Zn3TeN4 (I-42m, tetragonal) by r2SCAN -> energy of formation 0.14 eV/atom